DFT results

Within DFT (r2SCAN), Heusler Pd2TiAl (Fm-3m) is found to have a formation energy of -0.77 eV/atom.
rhombohedral BaPtI₆ (R3̄) was studied in hybrid DFT (HSE06), where its theoretical energy band gap equals 1.69 eV.
Within DFT (r2SCAN), the orthorhombic Y₂ZnSi₃(105) surface (Imm2) is found to have an E_surf of 1.13 J/m^2.
tetragonal Rb₂K₂OI₂ (I4/mmm) was studied in diffusion Monte Carlo on cohesion (with LDA's fixed nodes, against r2SCAN+rVV10), where its DMC correction to the cohesive energy equals -0.05 eV/atom.
Within DFT (r2SCAN), the A15 V₃Ir(111) surface is found to have an E_surf of 3.43 J/m^2.
rhombohedral K₄NaCl₅ (R3̄m) was studied in hybrid DFT (HSE06), where its theoretical min. direct gap equals 6.51 eV.
Within DFT (r2SCAN), the monoclinic Co₈Pt₃(001) surface (C2/m) is found to have an electron work function of 4.51 eV.
Within DFT (r2SCAN), tetragonal LaCr₄Al₈ (I4/mmm) is found to have a formation energy of -0.29 eV/atom.
Within DFT (r2SCAN), the rhombohedral SmNpO₄(011̄2) surface (R3̄m) (remark: 4f levels left out) is found to have a valence band maximum below the vacuum level of 5.02 eV.
monoclinic Sr₃RhSn₃ (C2/m) was studied in DFT (r2SCAN), where its mass per unit volume equals 5.64 g/cm^3, its decomposition energy ΔEd (compound minus competing phases) equals 29 meV/atom, its cohesive energy per atom equals 3.67 eV/atom and its N(EF) equals 0.52 per eV per atom.
orthorhombic Hf₂ZnB₂ (Cmmm) was studied in DFT (r2SCAN), where its mean atomic volume equals 13.0 A^3/atom.
Within DFT (r2SCAN), orthorhombic Ta₄NbRe₃ (Pmmm) is found to have a compression modulus of 269 GPa.